{"compound": "Ca2Ir2Si", "space_group": "C2/c", "method": "DFT (r2SCAN)", "volume-specific absorption cross-section σ_abs/V of a small sphere in H₂O (400–700 nm) [μm²/μm³]": 13, "volume-specific absorption cross-section σ_abs/V of a small sphere in H₂O (700–1350 nm) [μm²/μm³]": 6.6}
{"compound": "MnNiAs6", "space_group": "C2/m", "method": "DFT (r2SCAN)", "DOS at EF [per eV per atom]": 0.42}
{"compound": "C13H13Br3O3", "space_group": "P-1", "method": "r2SCAN+rVV10", "valence-band separation Ev1 − Ev2 [eV]": 0.01}
{"compound": "Ca3LaMn4O12", "space_group": "Pm", "method": "r2SCAN+U", "C46 [GPa]": -2.4}
{"compound": "CaMg3SiN4", "space_group": "I41/a", "method": "r2SCAN+SOC", "spin splitting of the valence band [meV]": 0.00, "spin-splitting parameter α of the valence band [eV Å]": 0.00, "conduction-band spin splitting Δc [meV]": 0.00, "spin-splitting parameter α of the conduction band [eV Å]": 0.00}
{"compound": "Sc4RhBi", "space_group": "P21/m", "method": "DFT (r2SCAN)", "volume per atom [Å³/atom]": 22.3}
{"compound": "LiLa2CuO2Te2", "space_group": "P-4m2", "method": "DFT (r2SCAN)", "computed min. direct gap (incl. SOC) [eV]": 1.88}
{"compound": "Zr3CoIn", "space_group": "C2/m", "method": "DFT (r2SCAN)", "C44 [GPa]": 54.9, "C55 [GPa]": 44.7, "C66 [GPa]": 31.1, "C15 [GPa]": -20.1, "C25 [GPa]": 15.7, "C35 [GPa]": 19.8}
{"compound": "RbTcH2Br8", "space_group": "C2/m", "method": "r2SCAN+rVV10", "first-neighbor distance r(H–Br) [Å]": 1.46, "first-neighbor distance r(Tc–Br) [Å]": 2.48, "first-neighbor distance r(Rb–Br) [Å]": 3.41}
{"compound": "LaPtAl3", "space_group": "Pnma", "method": "DFT (r2SCAN)", "interband contribution to ε2 at 3 eV": 13, "interband contribution to ε2 at 5 eV": 9.4}
{"compound": "La8Co2Ni", "space_group": "Cm", "method": "DFT (r2SCAN)", "electron occupation of the 3d subshell per nickel atom": 8.8, "occupied Ni 3d band centre relative to EF [eV]": -2.23}
{"compound": "Mg5Pd3Ag", "space_group": "P63/mcm", "method": "DFT (r2SCAN)", "electron occupation of the 4d subshell per palladium atom": 9.7, "occupied Pd 4d band centre relative to EF [eV]": -3.09, "electron occupation of the 4d subshell per silver atom": 9.9, "occupied Ag 4d band centre relative to EF [eV]": -5.29}
{"compound": "Ca2RhCu2", "space_group": "Immm", "method": "DFT (r2SCAN)", "R(450 nm) [%]": 52, "R(550 nm) [%]": 55, "R(633 nm) [%]": 57, "R(650 nm) [%]": 58}
{"compound": "YAgAs2", "space_group": "Pnma", "method": "DFT (r2SCAN)", "R(450 nm) [%]": 48, "R(550 nm) [%]": 51, "R(633 nm) [%]": 49, "R(650 nm) [%]": 49}
{"compound": "Mg4AuZn", "space_group": "I422", "method": "DFT (r2SCAN)", "volume-specific absorption cross-section σ_abs/V of a small sphere in H₂O (400–700 nm) [μm²/μm³]": 11, "volume-specific absorption cross-section σ_abs/V of a small sphere in H₂O (700–1350 nm) [μm²/μm³]": 1.5}
{"compound": "Pd2TeO6", "space_group": "P42/mnm", "method": "DFT (r2SCAN)", "mean Pd Bader volume [Å³]": 11.8, "mean Te Bader volume [Å³]": 10.1, "mean O Bader volume [Å³]": 11.6}
{"compound": "MgIr2Zn3Si2", "space_group": "P3m1", "method": "DFT (r2SCAN)", "worst-axis ρ0λ [×10⁻¹⁶ Ω m²]": 179}
{"compound": "Zr2Ge", "space_group": "Pnma", "method": "DFT (r2SCAN)", "saturation magnetization [T]": 0.13, "spin polarization P at the Fermi energy [%]": -15}
{"compound": "MnZr2N3", "space_group": "Immm", "method": "DFT (r2SCAN)", "volume per atom [Å³/atom]": 11.1}
{"compound": "YSc2Pt", "space_group": "Immm", "method": "DFT (r2SCAN)", "interband contribution to ε2 at 0.5 eV": 35, "interband contribution to ε2 at 0.75 eV": 33, "interband contribution to ε2 at 1 eV": 26, "interband contribution to ε2 at 1.25 eV": 23, "interband contribution to ε2 at 1.5 eV": 18, "interband contribution to ε2 at 2 eV": 16}
{"compound": "BaPd3O4", "space_group": "Pm-3n", "method": "DFT (r2SCAN)", "DOS at EF [per eV per atom]": 0.15}
{"compound": "TiRuZn4", "space_group": "F-43m", "method": "hybrid DFT (HSE06)", "computed band-gap energy [eV]": 0.26}
{"compound": "CsRb2CaBr5", "space_group": "Immm", "method": "r2SCAN+rVV10", "valence-band separation Ev1 − Ev2 [eV]": 0.00}
{"compound": "Li2NpSn3Se6", "space_group": "C2/m", "method": "r2SCAN+rVV10", "electron effective mass along [010] [m_e]": 3.1, "electron effective mass at 11° from c* [m_e]": 3.2, "conduction-band effective mass at 11° from the a axis [m_e]": 9.0}
{"compound": "Sr2In3Sn", "space_group": "Cm", "method": "DFT (r2SCAN)", "B0 [GPa]": 39}
{"compound": "Sr2Cu4Al5", "space_group": "Fmmm", "method": "DFT (r2SCAN)", "average partial charge on strontium by Bader partitioning [e]": 1.33, "average partial charge on copper by Bader partitioning [e]": -1.59, "average partial charge on aluminum by Bader partitioning [e]": 0.74}
{"compound": "Cs2Ni3Se4", "space_group": "Fmmm", "method": "r2SCAN+rVV10", "B0 [GPa]": 28}
{"compound": "Ca4RhZn", "space_group": "C2/c", "method": "DFT (r2SCAN)", "L*": 82, "redness (a*)": 0.00, "b* coordinate in CIELAB colour space": 8, "C* value in CIELAB color space": 8}
{"compound": "Rb4PrAc3O8", "space_group": "R-3m", "method": "DFT (r2SCAN)", "volume per atom [Å³/atom]": 20.9}
{"compound": "Y2TeS2", "space_group": "P-3m1", "method": "hybrid DFT (HSE06)", "computed minimum direct band gap [eV]": 2.87, "computed fundamental gap including spin–orbit effects [eV]": 2.32, "computed min. direct gap (incl. SOC) [eV]": 2.76}
{"compound": "Ta4NiPt", "space_group": "P4/mcc", "method": "DFT (r2SCAN)", "modulus of the nickel nuclear quadrupole coupling e²Qq/h [MHz]": 25.8, "highest ν_NQR(Ni) [MHz]": 12.9}
{"compound": "V6Rh5Pd", "space_group": "Pm", "method": "DFT (r2SCAN)", "average partial charge on vanadium by Bader partitioning [e]": 1.04, "average partial charge on rhodium by Bader partitioning [e]": -1.06, "average partial charge on palladium by Bader partitioning [e]": -0.93}